DFT results

## cubic cadmium telluride, tellurium–cadmium divacancy
HSE06 results
remark: shallow levels aren't counted
upper limit of the stable charge-state range: 2 e
most negative stable charge state: 0 e

## monoclinic HfO2 in P21/c, Si on Hf's site next to W on Hf's site
HSE06 results
remark: some electrons of Si_Hf–W_Hf(-3) may be the host's own
M_tot (q = -3): 1 Bohr magnetons